DFT results

Within r2SCAN+rVV10, the ligand transfer O* + CF4 → O-CF3* + F*, which hands F to a top Zn atom (originally bonded to 3 O) on bare wz-ZnO(10-10) (lateral cell area of 1.34 nm²) is found to have a new fluorine–zinc bond length in the product of 1.90 angstrom and a new carbon–oxygen bond length in the product of 1.32 angstrom.